Simulation summary

Zr4AuGaN2 [P-6m2], (11-20) surface, 4.9 Å film / DFT (r2SCAN) / work function: 3.38 eV
tetragonal PdO [P4₂/mmc, #131], neutral V_Pd center, 32-atom simulation cell, O-rich chemical potentials / WC (remark: doubtful: it includes the strain energy of another functional's geometry) / formation energy: 0.16 eV
HfZrTa4 [F-43m], Na substituting for Hf, 1 in 4 / DFT (r2SCAN) (remark: doubtful) / substitution energy: 2.08 eV
CoNiCuSi [F-43m], Au substituting for Co, 1 in 8 / DFT-LDA (remark: doubtful: it includes the strain energy of another functional's geometry) / substitution energy: 1.65 eV